DFT results

According to r2SCAN+rVV10, a Hf atom (bonded to 4 Cl, and to 2 F of the surface) of intact adsorbed HfCl4 on fluorinated monoclinic HfO$_2$($\bar{1}$11) with a surface F density of 18.3 × 10¹⁴ cm⁻² (surface coverage 0.76 nm⁻²) (remark: the surface is metastable, as it has a lower form; partly dissociated, with a bond stretched by over 18%; a bond of the surface opens) has a shortest Hf-Cl bond distance of 2.30 Å, a longest Hf-Cl bond distance of 2.72 Å, a shortest Hf–F_surf bond distance of 2.11 Å, a longest Hf–F bond length to the surface of 2.34 Å and a perpendicular height above the outermost heavy atom of the adsorbate-free substrate of 1.5 Å.

At the ωB97M-V//r2SCAN+rVV10 level, the reaction [CHO2]* + Ru(tmm)(CO)3 → [CHO2]Ru(tmm)(CO)2* + CO (Ru(tmm)(CO)3 = tricarbonyl(trimethylenemethane)ruthenium) at a full inhibitor layer of HCOOH (bound by HCOOH + OH* → CHO2* + H2O; 4.1 per nm²) on amorphous SiO$_2$ with 4.1 OH/nm² (surface cell area 1.45 nm²) (remark: not checked against measurements; one patch of a glass that a learned potential made; the slab has a lower form) shows a reaction energy from the separated reactants to the adsorbed products of 0.72 eV.